Computed values

At the Stillinger-Weber (force field) level, the cadmium zinc selenide CdZnSe2 (Cm) (-2.4% biaxial strain in the (001) plane) shows a volume of 24.4 Å³/atom.
According to PBEsol, the sodium lanthanum yttrium oxide Na2LaYO4 (C2/m) (-1% uniaxial strain along [100]) has a volume of 14.8 Å³/atom.
According to PET-OMAD-S (machine-learned potential), InAl4P2As3 (R3m) (-1% uniaxial strain along [0001]) has a volume of 22.7 Å³/atom.
At the r²SCAN level, the Ta-Nb-W compound TaNbW2 (Pmmm) shows a volume of 16.8 Å³/atom.
According to PET-OMat-S+D3(BJ) (machine-learned potential), Hf3ZrS4Se4 (P3m1) (+0.8% biaxial strain in the (0001) plane) has a volume of 23.3 Å³/atom.
At the GFN1-xTB (tight binding) level, Ge5Si9 (C2) (+0.8% biaxial strain in the (001) plane) shows a volume of 23.0 Å³/atom.
According to PBEsol, BaSrHfSnO6 (P4_2/mmc) (-1.5% biaxial strain in the (001) plane) has a volume of 13.6 Å³/atom.
According to PBEsol, ScTlSe2 (R-3m) has a volume of 25.0 Å³/atom.
At the PBE level, Al2AsSb (R3m) shows a volume of 27.2 Å³/atom.
According to CHGNet 0.3.0 (machine-learned potential), the lithium niobium oxide Li4NbO4 (I4/m) has a volume of 11.1 Å³/atom.
According to PBE, B2 MgSc (Pm-3m) (-1.6% uniaxial strain along [110]) has a volume of 23.1 Å³/atom.
At the PBEsol level, the lanthanum antimonide LaSb2 (Cmcm) (-0.5% biaxial strain in the (001) plane) shows a volume of 28.2 Å³/atom.